RPBE on r²SCAN+rVV10 geometries gives single-atom Pt on a suspended graphene sheet with a 4N-substituted divacancy rim (remark: the same calculation in r2SCAN+rVV10 missed its lab check) a −ΔE_ads at the most stable site, relative to the free atom of 6.49 eV and an energy change from an adatom on the pristine sheet to the most stable site of -5.40 eV.
DFT (r2SCAN) gives F-43m GaAs containing 8.1×10²⁰ cm⁻³ of C_As defects (3.7% of As sites) (periodically repeated neutral dopants, lattice constants fixed at the undoped r2SCAN values) (remark: not checked against measurements) a calculated lattice-strain contribution to the doping-induced band gap change of 0.173 eV.